{"compound": "non-crystalline SnO₂", "system": "reaction Sn-O + HCl → Sn-Cl + H-O of one molecule with one Sn-O bond, a single 1.97 Å bond, picked for its low product energy, between the attacked Sn (bound to 5 O) and the leaving O (bound to 2 Sn, bond angle 142°)", "method": "PBE0-D3(BJ) on r2SCAN+rVV10 geometries", "remark": "a learned potential made the glass; the molecule falls apart with no barrier; the attacked bond doesn't fully break", "calculated gap of the cell at Γ (in the product) [eV]": 3.05}
{"compound": "organosilicate glass (SiCOH) with one methyl group to each Si (modelled as Si22C22O33H66)", "system": "reaction Si-O + CH3OH → Si-OCH3 + H-O of one molecule with one Si-O bond, at one 1.63 Å bond picked for a low product, with the attacked Si bonded to 4 O, and the leaving O to 2 Si at an angle of 128° to the bond", "method": "PBE0-D3(BJ) on r2SCAN+rVV10 geometries", "remark": "the glass is a bond-switching model", "calculated gap of the cell at Γ (before the molecule comes) [eV]": 7.60, "calculated gap of the cell at Γ (with the molecule beside it, before it reacts) [eV]": 7.06, "calculated gap of the cell at Γ (at the transition state) [eV]": 7.66, "calculated gap of the cell at Γ (in the product) [eV]": 7.70}
{"compound": "organosilicate glass (SiCOH) with 25% of its bridges as Si-CH₂-Si (Si₃₂C₁₆O₄₈H₃₂ model)", "system": "reaction Si-O + H2S → Si-SH + H-O of one molecule with one Si-O bond, for one 1.64 Å Si–O bond selected for low transition-state energy, attacked Si coordinated by 3 O and 1 C, leaving O by 2 Si, Si–O–Si angle 135°", "method": "r2SCAN+rVV10", "remark": "the glass is a bond-switching model", "calculated gap of the cell at Γ (before the molecule comes) [eV]": 5.35, "calculated gap of the cell at Γ (with the molecule beside it, before it reacts) [eV]": 5.03, "calculated gap of the cell at Γ (at the transition state) [eV]": 4.78, "calculated gap of the cell at Γ (in the product) [eV]": 5.35}
{"compound": "non-crystalline InGaZnO₄", "system": "reaction Ga-O + CH3OH → Ga-OCH3 + H-O of one molecule with one Ga-O bond, one site chosen for a low-lying TS, bond length 1.91 Å, attacked Ga neighbors: 5 O, leaving O neighbors: 2 Ga + 1 In, angles to the bond: 104°, 105°", "method": "PBE0-D3(BJ) on r2SCAN+rVV10 geometries", "remark": "a learned potential made the glass", "calculated gap of the cell at Γ (before the molecule comes) [eV]": 3.34, "calculated gap of the cell at Γ (with the molecule beside it, before it reacts) [eV]": 3.46, "calculated gap of the cell at Γ (at the transition state) [eV]": 3.39, "calculated gap of the cell at Γ (in the product) [eV]": 3.33}